DFT results

hexagonal RuScB [P-62m] was studied in DFT (PBE), where its electronic density of states near the Fermi level (within about 0.2 eV) equals 0.772 states/eV per atom.
Within optB88-vdW, monoclinic TaLi5O5 [C2/m] (-1.6% [100] uniaxial strain) is found to have a total energy per atom referenced to zero strain of 1.183 meV per atom and a uniaxial stress (tension positive) of -2.394 GPa.
rhombohedral AlNi8Ta3 [R3m] was studied in r2SCAN meta-GGA, where its ΔHf equals -0.27 eV/atom.
Within DFT (PBEsol), a freestanding sheet of copper monoiodide is found to have a calculated direct gap Eg,dir of 2.043 eV.
Within HSE06@PBE, WSeTe [P3m1] (-1.2% biaxial strain in the (0001) plane) (remark: doubtful: the step to a band edge, which was taken from another method's bands, may not hold here) is found to have a calculated E_gap of 1.04 eV.
Li6CoSb2 [P-62m] was studied in DFT-LDA (remark: doubtful: it includes the strain energy of another functional's geometry), where its ΔHf equals -0.14 eV/atom.
Within PET-OMat-S (machine-learned potential), tetragonal CuRuWTi [P4mm] is found to have a wavenumber of the lowest-lying optical phonon at the Brillouin zone centre (negative if imaginary) of 152.1 cm⁻¹.
Within DFT (PBE), a freestanding sheet of SnHfS2Te2 (in-plane uniaxial ε = +1.5%, ⊥ shortest lattice translation) is found to have an electronic density of states near the Fermi level (within about 0.2 eV) of 0.252 states/eV per atom.